{"formula": "monoclinic Al3GaS4I4", "sg": "#8", "xc": "LAK", "remark": "doubtful: it includes the strain energy of another functional's geometry", "energy relative to the composition-weighted average of GaSI and AlSI in their Pmn21 forms [meV/atom]": 0.166}